Simulation summary

## CH3CH2CHCH2 adsorbed on Mo(110)
r2SCAN+rVV10//rev-vdW-DF2 results
remark: the same calculation in rev-vdW-DF2 missed its lab check on binding energies
adsorption free energy in the harmonic approximation at 200 °C and 10 Pa: -0.86 eV
adsorption free energy in the harmonic approximation at 300 °C and 10 Pa: -0.58 eV
adsorption free energy in the harmonic approximation at 400 °C and 10 Pa: -0.30 eV

## CH₃Cl on Rh(211)
rev-vdW-DF2 results
remark: this method missed its lab check on binding energies
adsorption free energy in the harmonic approximation at 200 °C and 10 Pa: 0.23 eV
adsorption free energy in the harmonic approximation at 300 °C and 10 Pa: 0.44 eV
adsorption free energy in the harmonic approximation at 400 °C and 10 Pa: 0.66 eV

## SiF₃CH₃ on Ru(0001)
optB88-vdW//rev-vdW-DF2 results
remark: the same calculation in rev-vdW-DF2 missed its lab check on binding energies
adsorption free energy in the harmonic approximation at 200 °C and 10 Pa: 0.73 eV
adsorption free energy in the harmonic approximation at 300 °C and 10 Pa: 0.94 eV
adsorption free energy in the harmonic approximation at 400 °C and 10 Pa: 1.16 eV

## SiBr3Cl adsorbed on Si-terminated C49-TiSi2(021) (axes a < c < b)
rev-vdW-DF2 results
remark: this method missed its lab check on binding energies
adsorption free energy in the harmonic approximation at 200 °C and 10 Pa: 0.87 eV
adsorption free energy in the harmonic approximation at 300 °C and 10 Pa: 1.13 eV
adsorption free energy in the harmonic approximation at 400 °C and 10 Pa: 1.39 eV

## HI adsorbate on the silicon-terminated (112) face of tetragonal-phase MoSi₂
rev-vdW-DF2 results
remark: this method missed its lab check on binding energies; some starts fell apart, so it may be short-lived
adsorption free energy in the harmonic approximation at 200 °C and 10 Pa: 0.72 eV
adsorption free energy in the harmonic approximation at 300 °C and 10 Pa: 0.92 eV
adsorption free energy in the harmonic approximation at 400 °C and 10 Pa: 1.13 eV

## EtCpH adsorbed on Si-terminated IrSi(011) (axes b < a < c), EtCpH: 1-ethylcyclopentadiene
r2SCAN+rVV10//rev-vdW-DF2 results
remark: the same calculation in rev-vdW-DF2 missed its lab check on binding energies
adsorption free energy in the harmonic approximation at 200 °C and 10 Pa: -0.87 eV
adsorption free energy in the harmonic approximation at 300 °C and 10 Pa: -0.56 eV
adsorption free energy in the harmonic approximation at 400 °C and 10 Pa: -0.26 eV

## AlF on Ir(111)
r2SCAN+rVV10//rev-vdW-DF2 results
remark: the same calculation in rev-vdW-DF2 missed its lab check on binding energies
adsorption free energy in the harmonic approximation at 200 °C and 10 Pa: -2.83 eV
adsorption free energy in the harmonic approximation at 300 °C and 10 Pa: -2.60 eV
adsorption free energy in the harmonic approximation at 400 °C and 10 Pa: -2.36 eV

## atomic I adsorbed on Ni/Si-terminated NiSi(010) (axes b < a < c)
optB88-vdW//rev-vdW-DF2 results
remark: the same calculation in rev-vdW-DF2 missed its lab check on binding energies
adsorption free energy in the harmonic approximation at 200 °C and 10 Pa: -1.68 eV
adsorption free energy in the harmonic approximation at 300 °C and 10 Pa: -1.48 eV
adsorption free energy in the harmonic approximation at 400 °C and 10 Pa: -1.28 eV

## O₃ on Cu(111)
optB88-vdW//rev-vdW-DF2 results
remark: the same calculation in rev-vdW-DF2 missed its lab check on binding energies; some starts fell apart, so it may be short-lived
adsorption free energy in the harmonic approximation at 200 °C and 10 Pa: -1.30 eV
adsorption free energy in the harmonic approximation at 300 °C and 10 Pa: -1.05 eV
adsorption free energy in the harmonic approximation at 400 °C and 10 Pa: -0.80 eV